| formula | symmetry | case | method | remark | substitution energy [eV] |
|---|---|---|---|---|---|
| Sc2TeSe | P63/mmc | S substituting for Te, 1 in 8 | HSE06 | - | -0.78 |
| Sc6MoAs2 | P-62m | Ta substituting for Sc (12-fold site), 1 in 18 | GGA-PBEsol | - | 0.53 |
| BaCaAg2Zn2 | C2/m | Mg substituting for Ca, 1 in 4 | r²SCAN | - | 0.41 |
| tetragonal ScSrP | P4/nmm, #129 | Cl incorporated on the P sublattice, substituted fraction x = 1/8 | HSE06 | - | 0.93 |
| CuGeO$_{3}$ | - | Li incorporated on the Cu sublattice in a sheet, substituted fraction x = 1/6 | r2SCAN+rVV10 | doubtful: it includes the strain energy of another functional's geometry | -1.82 |
| rhombohedral NiFe$_{3}$Ta$_{2}$ | R$\bar{3}$m, #166 | Sn incorporated on the Ta sublattice, substituted fraction x = 1/8 | GGA-PBEsol | - | 0.70 |
| tetragonal Zr$_{3}$GeO$_{8}$ | I$\bar{4}$2m, #121 | Sn incorporated on the Zr sublattice (8-fold site), substituted fraction x = 1/12 | GGA-PBEsol | - | 6.12 |
| Sc6CuTe2 | P-62m | S substituting for Te, 1 in 6 | mBEEF | doubtful: it includes the strain energy of another functional's geometry | -0.28 |
| V3GaC2 | P63/mmc | Sn substituting for Ga, 1 in 8 | r²SCAN | - | 0.88 |
| cubic CuPt$_{6}$Sb | Fm$\bar{3}$m, #225 | In incorporated on the Sb sublattice, substituted fraction x = 1/4 | r²SCAN | doubtful | -0.95 |
| orthorhombic SnSrO$_{3}$ | C222$_{1}$, #20 | Cl incorporated on the O sublattice (site 1 of 4), substituted fraction x = 1/24 | r2SCAN+D3(BJ) | - | 3.80 |
| Mg2ScCu | C2/m | Cd substituting for Mg (12-fold site), 1 in 16 | r2SCAN+D3(BJ) | doubtful: it includes the strain energy of another functional's geometry | -0.44 |
| La2BiO2 | I4/mmm | Ca substituting for La, 1 in 10 | PET-MAD-S 1.6 (machine-learned potential) | - | 1.16 |
| orthorhombic GaIn$_{3}$Se$_{4}$ | Pmm2, #25 | Hg incorporated on the Ga sublattice, substituted fraction x = 1/4 | HSE06+D3(BJ) | doubtful: it includes the strain energy of another functional's geometry | 1.51 |
| Fe13Ge3 | Pm-3m | Bi substituting for Ge, 1 in 6 | GGA-PBEsol | - | 2.72 |
| orthorhombic Cr$_{3}$C$_{2}$ | Cmcm, #63 | Cu incorporated on the Cr sublattice (site 1 of 2), substituted fraction x = 1/18 | BEEF-vdW | doubtful: it includes the strain energy of another functional's geometry | 2.20 |
| tetragonal H$_{4}$Pb$_{2}$CuO$_{4}$Cl$_{2}$ | P4mm, #99 | S incorporated on the Cl sublattice (1-fold site), substituted fraction x = 1/4 | GGA-PBEsol | - | 2.25 |
| tetragonal SnAuCu | I4/mmm, #139 | Li incorporated on the Cu sublattice, substituted fraction x = 1/10 | PET-MAD-S 1.6 (machine-learned potential) | - | -0.99 |
| monoclinic ZnCdSiO$_{4}$ | Cm, #8 | Au incorporated on the Zn sublattice (3-fold site), substituted fraction x = 1/4 | HSE06 | - | 4.79 |
| WP4 | C2/c | As substituting for P (next to 2 P and 2 W), 1 in 24 | HSE06 | doubtful: it includes the strain energy of another functional's geometry | 0.62 |
| ScRhGe | Pnma | Hf substituting for Sc, 1 in 8 | HSE06 | - | 0.45 |
| GaAl3P4 | Pmm2 | Hg substituting for Al (site 1 of 2), 1 in 12 | PET-OMat-S (machine-learned potential) | - | 2.16 |
| tetragonal NiVLaP$_{2}$ | I$\bar{4}$m2, #119 | Sr incorporated on the La sublattice, substituted fraction x = 1/5 | r2SCAN+rVV10 | - | 0.69 |
| rhombohedral Cr$_{2}$Ta$_{2}$O$_{11}$ | R$\bar{3}$m, #166 | S incorporated on the O sublattice (site 3 of 3), substituted fraction x = 1/22 | rVV10 | - | 2.34 |
| AlB2-type ScB$_{2}$ | - | Sb incorporated on the Sc sublattice, substituted fraction x = 1/8 | r²SCAN | - | 5.68 |
| Ga4Al3As7 | Imm2 | P substituting for As (site 4 of 7), 1 in 14 | SOGGA | doubtful: it includes the strain energy of another functional's geometry | -0.13 |
| tetragonal Cr$_{3}$V | P4/mmm, #123 | Mo incorporated on the vanadium sublattice, substituted fraction x = 1/8 | PET-OMat-S (machine-learned potential) | - | 0.40 |
| hexagonal InAu$_{2}$Ca | P6$_{3}$/mmc, #194 | Sn incorporated on the In sublattice, substituted fraction x = 1/8 | LDA | doubtful: it includes the strain energy of another functional's geometry | 0.07 |
| YHfB4 | P-3m1 | Zr substituting for Hf, 1 in 9 | TM | doubtful: it includes the strain energy of another functional's geometry | 0.12 |
| SrBiAs | C2/c | K substituting for Sr, 1 in 10 | GGA-PBEsol | - | 1.56 |
| monoclinic Zn$_{4}$CdMgO$_{6}$ | Pm, #6 | Li incorporated on the Mg sublattice, substituted fraction x = 1/4 | WC | doubtful: it includes the strain energy of another functional's geometry | 2.97 |
| Ir2Co3 | I4/mmm | Pd substituting for Ir, 1 in 10 | HSE06 | doubtful: it includes the strain energy of another functional's geometry | -0.52 |